* Ni(CH2CHCH2)2(a) → Ni(CH2CHCH2)(CH2CHCH)(a) + H(a) on Si-terminated NiSi2(111) predosed to a coverage of 15.6 Ni atoms/nm², supercell area of 1.15 nm²: harmonic transition-state theory on RPBE//rev-vdW-DF2 (remark: the barrier may be too low, as DFT didn't follow the whole path; may be too fast, as any rise to the separated fragments isn't counted) log10 of the reaction probability per gas-surface collision at 300 °C -3.2